DFT results

formula & space group & functional & alloy formation enthalpy from the F-43m parent compounds SiGe and SnGe [meV atom⁻¹] \\
\hline
ordered Sn$_{0.125}$Si$_{0.375}$Ge$_{0.5}$ & P-43m & PW91 & 38.66 \\